Computed values

formula & space group & method & result \\
\hline
MgAl2Te3Se & P1 & r2SCAN+rVV10 & hydrostatic bulk modulus 33.2 GPa \\
BaLaMnH6 & F-43m & r2SCAN with spin–orbit coupling & valence split off energy 0.020 eV; valence spin splitting 0.00 meV; conduction spin splitting 0.00 meV \\